Simulation summary

| formula | space group | functional | result |
|---|---|---|---|
| Na5Au(CO3)3 | P-1 | DFT (r2SCAN) | volume 13.0 Å³ per atom |
| Cs₃Au₂Cl | No. 63 | r2SCAN+rVV10 | density 5.91 g/cm³; energy above competing phases 39 meV/atom; cohesive energy 2.83 eV/atom |
| AgMg₂InTe₄ | No. 111 | HSEsol | formation energy -0.68 eV per atom |
| Ti4Nb13 | I4/m | DFT (r2SCAN) | net magnetic moment 0.00 μB per atom |